Calculated properties

LDA predicts that a nanosheet of InSbSeTe2 has a calculated lowest direct bandgap of 0.933 eV.
LDA (VWN) predicts that ordered In0.5Ga0.5Se (P63mc) has a calculated lowest direct bandgap of 0.213 eV.